CCSD(T)//ωB97X-D3(BJ) predicts that gaseous SiCl(OMe)3 (name: chlorotrimethoxysilane) (remark: not checked against measurements) has a vertical ionization energy of 11.08 eV and an adiabatic ionization energy (AIE) of 10.14 eV.